Crystal; Space group; Method; Remark; Formation energy from the elements [eV atom⁻¹]
NbCl2Br2; #8; PET-OMat-S+D3(BJ) (machine-learned potential); -; -1.3
VWSi4; C2/m; LDA; -; -0.5
Ga2In2Se3Te; #156; LDA; doubtful: it includes the strain energy of another functional's geometry; -0.4
MgPb2SeTe2; #107; PET-OMat-S (machine-learned potential); -; -0.6
InB5As2Sb4; P3m1; GGA-PBEsol; -; 0.3
NbCu3Se2S2; #35; MACE-MPA-0+D3(BJ) (machine-learned potential); -; -0.5
tantalum niobium carbide (Ta3NbC2); #11; GGA-PBEsol; -; -0.6
niobium tin carbide (NbSnC2); #115; r²SCAN; doubtful: it includes the strain energy of another functional's geometry; 0.5